We ran DD-RSH-CAM on As in an interstitial position (As<sub>i</sub>) in cubic Dy<sub>2</sub>O<sub>3</sub> (space group Ia-3, #206) and found that its distance from the As atom to its nearest neighbour, O (charge +5) is 1.83 Å, its distance from the As atom to its nearest neighbour, O (charge +3) is 1.75 Å, its distance from the As atom to its nearest neighbour, O (charge +1) is 2.04 Å, its distance from the As atom to its nearest neighbour, O (charge -1) is 1.90 Å and its distance from the As atom to its nearest neighbour, Dy (charge -3) is 2.53 Å.
When F replacing O (FO) in rhombohedral perovskite AlLaO<sub>3</sub> (most favourable atomic arrangement for each defect charge) is calculated with r2SCAN (remark: rough, as the host's stress is far from linear; not checked against measurements), the lowest principal value of the elastic dipole (positive if it expands the crystal) (charge +1, Fermi level at the valence band top) is 0.8 eV, the middle principal value of the elastic dipole (positive if it expands the crystal) (charge +1, Fermi level at the valence band top) is 1.3 eV and the highest principal value of the elastic dipole (positive if it expands the crystal) (charge +1, Fermi level at the valence band top) is 1.3 eV.